First-principles data

compound & symmetry & case & method & remark & result \\
\hline
N & C2/c & uniaxial [001] strain of +2% & PET-OMAD-S+D3(BJ) (machine-learned potential) & - & energy relative to the unstrained cell 0.204 meV/atom; uniaxial stress, positive in tension 0.089 GPa \\
Ag$_{2}$B$_{2}$TeS$_{2}$Se & C2 & under biaxial strain of +1.2% in the (001) plane & PET-OMAD-S (machine-learned potential) & - & energy relative to the unstrained cell 1.586 meV/atom; mean in-plane stress, positive in tension 1.261 GPa \\
MgFePt$_{2}$ intermetallic & P4/mmm & under biaxial strain of +1% in the (001) plane & EAM (force field) & doubtful: it relaxed to a cell whose proportions differ from the given one's by over 8% & energy relative to the unstrained cell 1.395 meV/atom; mean in-plane stress, positive in tension 1.446 GPa \\
Ga$_{5}$N$_{3}$As$_{2}$ & R3m & under biaxial strain of -1% in the (10$\bar{1}$0) plane & CHGNet 0.3.0 (machine-learned potential) & - & energy relative to the unstrained cell 1.062 meV/atom; mean in-plane stress, positive in tension -1.026 GPa \\